DFT results

Crystal  System  Theory  Remark  Result
noncrystalline SiO2 surface with 4.1 OH per 100 Å²  etch step (*O)2Si(OH)2 + H2O(g) + H2O(g) → (*O)Si(OH)3 + *OH + H2O(g) (H2O breaking the Si-O back bond, with a second H2O as the proton's relay; once the site has reacted with 1 H2O), reacting Si initially has O nearest neighbors at 1.61, 1.63, 1.63 and 1.63 Å and loses its bond to the one at 1.63 Å, 1.45 nm² cell  r2SCAN+rVV10  one patch of a glass that a learned potential made; one site of one small amorphous model; the surface is metastable, as it has a lower form  equilibrium length of the product's new Si-O bond 1.63 Å; equilibrium length of the product's new O-H bond 0.98 Å
Si(100)-(2×1), with one OH and one H on each dimer, and every OH on the same side of the row  reaction O-H* + SiMe3(NMe2) → O-SiMe3* + HNMe2 (first ligand exchange), 1.18 nm² cell  r2SCAN+rVV10  -  formed Si-O bond length in the final state (FS) 1.66 Å